Calculated properties

1. ScTi4Mg5 (P4/mmm): DFT-r2SCAN density of electronic states g(E) within roughly 0.2 eV on either side of the Fermi level 0.767 states/eV per atom, spin polarization ratio near the Fermi energy 2.96 %, maximum site-projected spin moment 0.741 μB
2. In2ZnSiO4 (C2/m, No. 12): SCAN+rVV10 density of electronic states g(E) within roughly 0.2 eV on either side of the Fermi level 0.025 states/eV per atom
3. CrAs2 (C2/m): rSCAN density of electronic states g(E) within roughly 0.2 eV on either side of the Fermi level 0.386 states/eV per atom
4. Mg4As2N (I4/mmm): DFT-PBEsol density of electronic states g(E) within roughly 0.2 eV on either side of the Fermi level 0.487 states/eV per atom, arithmetic mean of the Voigt and Reuss shear moduli 29.62 GPa, Young's modulus E in the Hill approximation 78.86 GPa, elastic stiffness coefficient c11 127.6 GPa, elastic stiffness coefficient c12 51.51 GPa, elastic stiffness coefficient c13 49.27 GPa
5. VRh3 (P6_3/mmc, No. 194), cell parameters taken from VCu3: BLYP density of electronic states g(E) within roughly 0.2 eV on either side of the Fermi level 0.579 states/eV per atom
6. Fe7Co (R-3m, No. 166): DFT-HSE06 density of electronic states g(E) within roughly 0.2 eV on either side of the Fermi level 0.391 states/eV per atom, spin polarization ratio near the Fermi energy -49.59 %, maximum site-projected spin moment 3.185 μB
7. MoCo2PtSi5 (Cm), on the lattice of MoCo2NiSi5: BEEF-vdW density of electronic states g(E) within roughly 0.2 eV on either side of the Fermi level 0.086 states/eV per atom
8. Mo3Cr2 (P4/mmm, No. 123): OFR2 density of electronic states g(E) within roughly 0.2 eV on either side of the Fermi level 0.599 states/eV per atom